Q: What does HSE06 ΔSCF on r2SCAN+rVV10 geometries give for a C atom (bonded to 3 H and N; one of 8 alike) of intact adsorbed Hf(NMe2)4 on non-crystalline InGaZnO4 carrying 6.9 OH per nm² of surface (adsorbate coverage of 0.86 per nm²) (remark: not checked against measurements; one small patch, and a learned potential made the glass; the surface is metastable, as it has a lower form)?
A: The C 1s binding-energy shift relative to gas-phase Hf(NMe2)4 (C bonded to 3 H and N), averaged over 8 atoms of this kind is -0.47 eV.

Q: What does HSE06 on r2SCAN geometries give for oxygen replacing phosphorus at the gallium core of the Lomer edge dislocation in gallium phosphide (GaP) (F-43m, No. 216) (Burgers vector 1/2⟨110⟩, line along ⟨110⟩, glide plane (001), core structure: 5/7 ring, one defect per 15.4 Å of line) (remark: not checked against measurements; the crystal between the cell's cores is strongly sheared)?
A: The most stable charge state at the dislocation core with the Fermi level at mid-gap is 1 e, the ground-state charge of the defect in bulk material away from the dislocation, E_F at the middle of the band gap is 1 e, the charge transition level ε(+1/0) in the bulk, relative to the VBM is 1.39 eV and the charge transition level ε(0/-1) in the bulk, relative to the VBM is 1.48 eV.

Task: estimate the r2SCAN result for a Zn atom (bonded to 5 O; 3.77 Å from the defect) at interstitial H (charge -1; as H on metal; nearest metals Ga at 1.7 Å, Zn at 1.8 Å, Zn at 2.3 Å, Ga at 2.4 Å and Ga at 3.5 Å) in a-In–Ga–Zn–O with cation ratio In:Ga:Zn = 1:1:2 (remark: such values missed their lab check; a learned potential made the glass; usually not the lowest form at this charge).
Answer: ⁶⁷Zn quadrupolar coupling constant C_Q 24.6 MHz and EFG tensor asymmetry 0.84

Task: estimate the HSE06 result for the C–Ga complex (C_O–Ga_Si) in α-quartz silica (P3_221, No. 154) (ground-state structure at each charge state q) (remark: the supercell may bias an open shell's anisotropy; not checked against measurements).
Answer: strain derivative of the defect formation energy, dE_f/dε, for biaxial tension in the (001) plane, q = -1, E_F at the VBM -90 meV/%, strain derivative of the defect formation energy for uniaxial stress along [100] (tensile strain positive), charge state -1, E_F at the VBM, minimum over defect orientations -82 meV/% and max. dE_f/dε over orientations (uniaxial stress ∥ [100], tensile ε > 0, q = -1, E_F = E_VBM) -9 meV/%

Q: What does RPBE give for vanadium trialuminide (VAl3) (I4/mmm, No. 139) (D0₂₂-type, [110] shear on (001), only the resolved shear stress nonzero)?
A: The shear stress (true) at 1.4% applied shear strain is 1.35 GPa, the shear stress (true) at 3.5% applied shear strain is 3.37 GPa, the shear stress (true) at 7% applied shear strain is 6.59 GPa, the shear stress (true) at 10.5% applied shear strain is 9.54 GPa, the shear stress (true) at 14% applied shear strain is 12.1 GPa and the shear stress (true) at 17.5% applied shear strain is 14.2 GPa.

Q: What does ωB97M-V/SMD//B3LYP-D4 give for the second transition state in the aqueous cleavage of the Si-N bond of Si(NHSiH3)(NH2)2-NH2 (a cluster model of silicon nitride) by HF with HCl (3 further explicit waters, etchant at 1 mol/L, its parts already together, associative path; at this point: 2 H transfers)?
A: The Si(central)–N(leaving) Wiberg index is 0.87, the IAO net charge q(Si) of the central atom is 1.73 e and the partial charge on the leaving nitrogen from intrinsic atomic orbital analysis is -1.03 e.

Q: What does r2SCAN give for N on C's site with added H near the interface of nitrided SiO2 on the polar faces of 4H-SiC (6.4 Å into the 4H-SiC from interface 1, the Si face, (0001), of 4H-SiC against nitrided SiO2) (remark: one site in one model; not checked against measurements)?
A: The H binding energy, interstitial reference 4.9 Å into the 4H-SiC (positive = bound), E_F at the 4H-SiC midgap is 0.66 eV and the hydrogen binding energy (> 0 if bound) relative to the interstitial 4.9 Å within 4H-SiC, E_F at the CBM of 4H-SiC is 0.83 eV.

Task: estimate the r2SCAN+rVV10 result for a free-standing (001) film of 6 cation layers cut from polar orthorhombic (Pca21) ZrO2 (polar axis c, 1×2 cell, with 2 × (OH⁻ added on the positive face and H⁺ added on the negative face), doped with 2 Lu for Zr and 1 O vacancy per 53 Å² cell, dopants in the outermost cation layer at the polarization's negative face) (remark: not checked against measurements; sensitive to the arrangement of H).
Answer: Δ[E_vac(+P face) − E_vac(−P face)] on doping -0.82 eV

Task: estimate the RPBE on r2SCAN geometries result for an excess Y atom in non-crystalline Hf41Si11N48 (relaxation started from the biggest holes in the network, averaged over sites) (remark: not checked against measurements; a learned potential made the glass).
Answer: E_sol vs. bulk Y 0.05 eV

Q: What does r2SCAN+rVV10 give for the Ag(001)/PbTiO3(001)/SrRuO3(001) capacitor, listed top to bottom, with SrO-ended SrRuO3 and tetragonal P4mm PbTiO3, in short circuit (17 cation planes with TiO2 terminal layers, cubic perovskite SrRuO3 plus fcc Ag taking the film's in-plane lattice constant, abrupt single-domain, P down, numbering from the interface with negative polarization bound charge) (remark: not checked against measurements; the top electrode is strained by up to 5.0%)?
A: The g(E_F) for cation layer 1 is 0.016 per eV per cation, the g(E_F) for cation layer 2 is 0.0037 per eV per cation, the g(E_F) for cation layer 3 is 0.0018 per eV per cation, the g(E_F) for cation layer 4 is 0.00012 per eV per cation, the g(E_F) for cation layer 5 is 5.9e-05 per eV per cation and the g(E_F) for cation layer 6 is 6.3e-06 per eV per cation.

Task: estimate the r2SCAN with HSE06 band edges result for an Ag interstitial defect in hafnium silicate (HfSiO4) (I4_1/amd, No. 141) (Δμ_i = 0 for all elements, relative to the elemental phases) (remark: a lower state may be missing; not checked against measurements).
Answer: formation energy (E_F = E_g/2) 5.58 eV and most stable charge state with the Fermi level at midgap 1 e

Task: estimate the r2SCAN+rVV10//rev-vdW-DF2 result for the decomposition of adsorbed SiBr4 to adsorbed SiBr3 and adsorbed Br on silicon-terminated Mo3Si(110) with 11.8 preadsorbed silicon atoms per square nanometer (in-plane cell area 1.35 nm²) (remark: the same calculation in rev-vdW-DF2 missed its lab check on clean surfaces' barriers; the saddle is mainly another motion than the bond's breaking).
Answer: intrinsic activation energy of the surface step, from the adsorbed reactant 0.47 eV and E_a,app (from the gas-phase reactant) -0.11 eV